Computed values

Calculations on H2O adsorbed on a full inhibitor layer of 2,2,6,6-tetramethyl-3,5-heptanedione (enol) (bound by Hthd + OH* → C11H19O2* + H2O; 1.4 per nm²) on non-crystalline SiO2 with 4.1 surface OH groups per square nanometer (1.45 nm² cell) with r²SCAN+rVV10 (remark: one patch of a glass that a learned potential made; the reference surface relaxed to a lower form; the slab has a lower form) yield a shortest distance from the molecule's H to the surface's O of 2.04 Å and a net Bader charge of the adsorbed molecule of -0.01 e.
With r²SCAN+rVV10, we obtain for H2O adsorbed on a full inhibitor layer of HCOOH (bound by HCOOH + NH2* → CHO2* + NH3; 4.3 per nm²) on amorphous Si3N4, surface groups: 4.3 NH2/nm² + 4.3 NH/nm² (1.16 nm² cell) (remark: one patch of a glass that a learned potential made; the slab has a lower form) a shortest distance from the molecule's H to the surface's O of 1.88 Å and a net Bader charge of the adsorbed molecule of 0.00 e.
With r²SCAN+rVV10, we obtain for methoxo(methyl)bis(methylcyclopentadienyl)hafnium adsorbed on Mo native oxide, modeled as a-MoO3 with 4.1 OH/nm² (1.46 nm² cell) (remark: a lower, reacted state exists; an electron probably moves on adsorption; one patch of a glass that a learned potential made) a shortest distance from the molecule's H to the surface's O of 2.40 Å and a net Bader charge of the adsorbed molecule of 0.38 e.
Calculations on bis(cyclopentadienyl)dimethylhafnium adsorbed on a full inhibitor layer of (dimethylamino)trimethylsilane (bound by SiMe3(NMe2) + H* → SiC3H9* + C2H7N; 2.5 per nm²), less one molecule per cell, on non-crystalline HfO2 with 6.7 surface OH groups per square nanometer (1.19 nm² cell) with r²SCAN+rVV10 (remark: one patch of a glass that a learned potential made) yield a shortest distance from the molecule's H to the surface's O of 2.33 Å, a height of the precursor's Hf above the undisturbed layer's top heavy atom of -0.9 Å and a net Bader charge of the adsorbed molecule of 0.00 e.